PBEsol (partly with r2SCAN force constants) + T-matrix and Boltzmann transport run on 4H-silicon carbide, arsenic interstitial, 4H host, orientation-averaged, 1×10²⁰ defects per cm³ in charge state +5, scattering by free electrons and holes omitted (remark: the same calculation in r2SCAN missed its lab check on dopants that give free carriers; the defect's scattering is probably a little low; from a small supercell, whose images affect the defect strongly) finished: lattice thermal conductivity κ_L at room temperature for a boundary mean free path of 20 nm = 19.2 W/m-K, lattice thermal conductivity κ_L at room temperature for a boundary mean free path of 100 nm = 36.0 W/m-K, lattice thermal conductivity κ_L at room temperature for a boundary mean free path of 1000 nm = 68.6 W/m-K